Simulation summary

NaBaPoBr in P4/nmm by r2SCAN → density 5.15 g/cm³, formation energy with respect to competing phases 111 meV/atom, cohesion energy 3.39 eV atom⁻¹
EuCo2C2 in I4/mmm by r2SCAN → density 8.30 g/cm³, formation energy with respect to competing phases 62 meV/atom, cohesion energy 5.46 eV atom⁻¹, density of states at the Fermi level 0.30 per eV per atom
Fe5Co4Sn in R-3m by r2SCAN → density 8.68 g/cm³, formation energy with respect to competing phases 80 meV/atom, cohesion energy 4.66 eV atom⁻¹, density of states at the Fermi level 0.27 per eV per atom
Ag2NbO3 in P21/c by r2SCAN+rVV10 → density 7.09 g/cm³, formation energy with respect to competing phases 11 meV/atom, cohesion energy 5.37 eV atom⁻¹, density of states at the Fermi level 0.08 per eV per atom
Fe6CoGe in R-3m by r2SCAN → density 8.20 g/cm³, formation energy with respect to competing phases 20 meV/atom, cohesion energy 4.66 eV atom⁻¹, density of states at the Fermi level 0.54 per eV per atom
BaAu2SnS4 in Pban by r2SCAN → density 5.90 g/cm³, formation energy with respect to competing phases 33 meV/atom, cohesion energy 3.86 eV atom⁻¹; vs measured: BaAu2SnS4 (orthorhombic, C2221): density 6.34 g/cm³ (calculated from lattice parameters)
Fe9Al13Ge2 in P2/m by r2SCAN → density 5.54 g/cm³, formation energy with respect to competing phases 49 meV/atom, cohesion energy 4.20 eV atom⁻¹, density of states at the Fermi level 0.21 per eV per atom
Cs4WS5 in P213 by r2SCAN → density 3.73 g/cm³, formation energy with respect to competing phases 71 meV/atom, cohesion energy 3.70 eV atom⁻¹
Sc2Ge in Pmma by r2SCAN → density 4.33 g/cm³, formation energy with respect to competing phases 29 meV/atom, cohesion energy 4.77 eV atom⁻¹, density of states at the Fermi level 0.61 per eV per atom
BiRuO5 in P-1, spin polarization neglected by r2SCAN+rVV10 → density 7.54 g/cm³, cohesion energy 4.33 eV atom⁻¹, density of states at the Fermi level 0.582 per eV per atom
Y6O8(O2) in P21/c by r2SCAN → density 5.41 g/cm³, formation energy with respect to competing phases 51 meV/atom, cohesion energy 6.90 eV atom⁻¹
CaWS4 in I41/a by r2SCAN → density 3.99 g/cm³, cohesion energy 4.71 eV atom⁻¹